Simulation summary

We ran ωB97M-V//ωB97X-D3(BJ) on the gas-phase silylation RhCp(CO)2 + SiH4 → Rh(SiH3)(CO)2 + CpH (remark: not checked against measurements) and found that its enthalpy of reaction at 298 K is 125.1 kJ mol⁻¹, its Gibbs free energy of the products relative to the reactants at 100 °C and 1 bar is 109.9 kJ mol⁻¹, its Gibbs free energy of the products relative to the reactants at 200 °C and 1 bar is 106.0 kJ mol⁻¹, its Gibbs free energy of the products relative to the reactants at 300 °C and 1 bar is 102.1 kJ mol⁻¹ and its Gibbs free energy of the products relative to the reactants at 400 °C and 1 bar is 98.3 kJ mol⁻¹.
We ran r2SCAN-D4//PBE0-D3(BJ) on the gas-phase reaction InH2(NHtBu) → InH + tBuNH2 (remark: not checked against measurements) and found that its reaction enthalpy at 298 K is 34.1 kJ mol⁻¹.
We ran ωB97M(2)//PBE0-D3(BJ) on the gas-phase reaction InH2Ph → InH + C6H6 (remark: not checked against measurements) and found that its reaction enthalpy at 298 K is -10.6 kJ mol⁻¹.
When the gas-phase reaction B(OtBu)3 + H2O → B(OH)(OtBu)2 + tBuOH is calculated with r2SCAN-D4//PBE0-D3(BJ) (remark: not checked against measurements), the reaction enthalpy at 298 K is -1.6 kJ mol⁻¹.
When the gas-phase reaction CH3C(O)CHCCH2 → CH3CO + CH2CCH is calculated with RPBE//PBE0-D3(BJ) (remark: not checked against measurements), the reaction enthalpy at 298 K is 281.0 kJ mol⁻¹.
When the gas-phase reaction CF2CCHC(CF2)OH → CF2CCC(CF2)OH + H is calculated with r2SCAN-D4//PBE0-D3(BJ) (remark: not checked against measurements), the reaction enthalpy at 298 K is 356.9 kJ mol⁻¹.
We ran r2SCAN-D4//ωB97X-D3(BJ) on the gas-phase silylation Mo(CH2CHCH2)Cp(CO)2 + SiH4 → Mo(SiH3)Cp(CO)2 + CH3CHCH2 (remark: not checked against measurements) and found that its enthalpy of reaction at 298 K is 47.1 kJ mol⁻¹.
We ran ωB97M(2)//PBE0-D3(BJ) on the gas-phase reaction Al(CH3CH(CH2)CH3)2(CH2CHCH2) → Al(CH3CH(CH2)CH3)(CH2CHCH2) + CH3CH(CH2)CH3 (remark: not checked against measurements) and found that its reaction enthalpy at 298 K is 321.8 kJ mol⁻¹.
When the gas-phase ligand exchange AlH(CH3)2 + AlH3 → AlH2(CH3) + AlH2(CH3) is calculated with CCSD(T)//ωB97X-D3(BJ) (remark: not checked against measurements), the enthalpy of reaction at 298 K is 0.3 kJ mol⁻¹.
When the gas-phase reaction Zn(N(CH3)2)(C2H5) → ZnH(C2H5) + CH3NCH2 is calculated with RPBE//PBE0-D3(BJ) (remark: not checked against measurements), the reaction enthalpy at 298 K is 72.6 kJ mol⁻¹.
We ran CCSD(T)//ωB97X-D3(BJ) on the gas-phase abstraction CuI + H → Cu + HI (remark: the same calculation in ωB97M-V missed its lab check on transition metals' reaction enthalpies) and found that its enthalpy of reaction at 298 K is -20.4 kJ mol⁻¹.
We ran ωB97M-V//PBE0-D3(BJ) on the gas-phase reaction SiH3(nBu) → SiH4 + C4H8 (C4H8: 1-butene) (remark: not checked against measurements) and found that its reaction enthalpy at 298 K is 114.7 kJ mol⁻¹, its reaction Gibbs free energy at 298 K and 1 bar is 73 kJ mol⁻¹, its reaction Gibbs free energy at 500 K and 1 bar is 44 kJ mol⁻¹ and its reaction Gibbs free energy at 700 K and 1 bar is 14 kJ mol⁻¹.
When the gas-phase reaction SiH3(NSi2H6) → SiH(NSi2H6) + H2 (NSi2H6: disilylamido) is calculated with PBE0-D3(BJ), the reaction enthalpy at 298 K is 183.5 kJ mol⁻¹ and the entropy change of the reaction at 298 K and 1 bar is 119 J/(mol K).
We ran CCSD(T)//ωB97X-D3(BJ) on the gas-phase protolysis MoO2Br2 + HN(CH3)2 → MoO2(N(CH3)2)Br + HBr (remark: the same calculation in ωB97M-V missed its lab check on transition metals' reaction enthalpies) and found that its enthalpy of reaction at 298 K is 10.5 kJ mol⁻¹.
We ran ωB97M(2)//PBE0-D3(BJ) on the gas-phase reaction Ge(hmds)2 + HF → GeF(hmds) + SiMe3(NHSiMe3) (hmds: bis(trimethylsilyl)amido) (remark: not checked against measurements) and found that its reaction enthalpy at 298 K is -86.5 kJ mol⁻¹.
We ran RPBE//PBE0-D3(BJ) on the gas-phase reaction WOI2 → WI2 + O (remark: not checked against measurements) and found that its reaction enthalpy at 298 K is 743.3 kJ mol⁻¹.
When the gas-phase reaction IrH(PF3)4 → Ir(PF3)4 + H is calculated with ωB97M-V//PBE0-D3(BJ) (remark: not checked against measurements), the reaction enthalpy at 298 K is 356.1 kJ mol⁻¹.
When the gas-phase reaction Al(CH2CHCH2)(CH3)2 → Al(CH2CHCH2)(CH3) + CH3 is calculated with ωB97M(2)//PBE0-D3(BJ) (remark: not checked against measurements), the reaction enthalpy at 298 K is 339.8 kJ mol⁻¹.
When the gas-phase reaction SiCl(CH3)3 → SiCl(CH2)(CH3)2 + H is calculated with rev-vdW-DF2//PBE0-D3(BJ) (remark: not checked against measurements), the reaction enthalpy at 298 K is 424.1 kJ mol⁻¹.
We ran r2SCAN-D4//PBE0-D3(BJ) on the gas-phase reaction Se(OEt)2 + NH3 → Se(NH2)(OEt) + EtOH (remark: not checked against measurements) and found that its reaction enthalpy at 298 K is -0.6 kJ mol⁻¹.
We ran r2SCAN-D4//PBE0-D3(BJ) on the gas-phase reaction PBr3 + H2O → PBr2(OH) + HBr (remark: not checked against measurements) and found that its reaction enthalpy at 298 K is -13.2 kJ mol⁻¹.
When the gas-phase reaction TiH4 + H2O → TiH3(OH) + H2 is calculated with r2SCAN-D4//PBE0-D3(BJ) (remark: not checked against measurements), the reaction enthalpy at 298 K is -208.5 kJ mol⁻¹.
We ran rev-vdW-DF2//PBE0-D3(BJ) on the gas-phase reaction cyclo[CH(SiI3)CHCHCHCH] → cyclo[CH(SiI2)CHCHCHCH] + I (remark: not checked against measurements) and found that its reaction enthalpy at 298 K is 271.8 kJ mol⁻¹.
We ran r2SCAN-D4//PBE0-D3(BJ) on the gas-phase reaction SiF3(StBu) → SiF3(SH) + Me2C=CH2 (remark: not checked against measurements) and found that its reaction enthalpy at 298 K is 79.9 kJ mol⁻¹.
We ran CCSD(T)//PBE0-D3(BJ) on the gas-phase reaction Se(NiPr2)2 → SeH(NiPr2) + iPrN=CMe2 (remark: not checked against measurements) and found that its reaction enthalpy at 298 K is 19.0 kJ mol⁻¹.
When the gas-phase reaction Ti(NEt2)4 + NH3 → Ti(NH2)(NEt2)3 + HNEt2 is calculated with ωB97M(2)//PBE0-D3(BJ) (remark: not checked against measurements), the reaction enthalpy at 298 K is 1.2 kJ mol⁻¹.
We ran RPBE//PBE0-D3(BJ) on the gas-phase reaction SiF2(CH3)2 → SiF2(CH2)(CH3) + H (remark: not checked against measurements) and found that its reaction enthalpy at 298 K is 404.7 kJ mol⁻¹.
We ran r2SCAN-D4//PBE0-D3(BJ) on the gas-phase reaction VOCl3 + HF → VOFCl2 + HCl (remark: not checked against measurements) and found that its reaction enthalpy at 298 K is -14.2 kJ mol⁻¹.
We ran PBE0-D3(BJ)//ωB97X-D3(BJ) on the formation of V(SiH$_3$)(OH)Cl$_3$ from VOCl$_3$ and SiH$_4$ via gas-phase addition (remark: not checked against measurements; a species has a lower, rearranged form) and found that its enthalpy of reaction at 298 K is 73.0 kJ mol⁻¹.
When the gas-phase ligand exchange AlF3 + SiH2I2 → AlF2I + SiH2FI is calculated with CCSD(T)//ωB97X-D3(BJ) (remark: not checked against measurements), the enthalpy of reaction at 298 K is -15.8 kJ mol⁻¹.
When the gas-phase formation of RhHCl2 and SiH3SiH2Cl from RhCl3 and Si2H6 via ligand exchange is calculated with ωB97M-V//ωB97X-D3(BJ) (remark: not checked against measurements; a ground state's spin is unsure), the enthalpy of reaction at 298 K is -108.9 kJ mol⁻¹, the Gibbs free energy of the products relative to the reactants at 100 °C and 1 bar is -120.9 kJ mol⁻¹, the Gibbs free energy of the products relative to the reactants at 200 °C and 1 bar is -124.0 kJ mol⁻¹, the Gibbs free energy of the products relative to the reactants at 300 °C and 1 bar is -127.2 kJ mol⁻¹ and the Gibbs free energy of the products relative to the reactants at 400 °C and 1 bar is -130.4 kJ mol⁻¹.
When the gas-phase reaction LaH3 + NH3 → LaH2(NH2) + H2 is calculated with ωB97M-V//PBE0-D3(BJ) (remark: not checked against measurements), the reaction enthalpy at 298 K is -105.8 kJ mol⁻¹, the reaction Gibbs free energy at 298 K and 1 bar is -103 kJ mol⁻¹, the reaction Gibbs free energy at 500 K and 1 bar is -102 kJ mol⁻¹ and the reaction Gibbs free energy at 700 K and 1 bar is -103 kJ mol⁻¹.